First-principles data

With DFT (r2SCAN), we obtain for Ba2Zn4AlSi3 (space group P-4m2) a Ba 5d partial density of states at the Fermi level per eV per Ba atom of 0.27, a Zn 3d partial density of states at the Fermi level per eV per Zn atom of 0.012, an Al 3p partial density of states at the Fermi level per eV per Al atom of 0.36 and a Si 3p partial density of states at the Fermi level per eV per Si atom of 0.30.

With DFT (r2SCAN), we obtain for orthorhombic Li2ScCl5 (space group Cmcm) a me* along a of 1.1 m_e, an electron m* (∥ b) of 4.7 m_e and a conduction-band effective mass along c of 16 m_e.